r²SCAN+rVV10 run on bare α-Al2O3(0001), N atom (bonded to H, and to O and Al of the surface; donating an H bond to O) of intact adsorbed NH, coverage 0.73 per nm² finished: length of the N–H bond = 1.02 Å, N–O bond length to the surface = 1.58 Å, N–Al bond length to the surface = 1.86 Å, H-bond distance between its own H and the accepting O atom = 2.29 Å, height along the surface normal, measured from the adsorbate-free slab's topmost heavy atom = 1.4 Å